According to PBE0-D3(BJ), the gas-phase reaction VPhCl3 → VCl3 + Ph has a length of the V-C bond to the dissociating ligand before dissociation of 1.962 Å, a total Wiberg-Mayer bond index to the leaving ligand of 0.94, a relaxed force constant of the breaking bond of 243 N/m, a Bader charge of the leaving ligand in the reactant of -0.24 e and an electronic dissociation energy to unrelaxed fragments of 246 kJ mol⁻¹.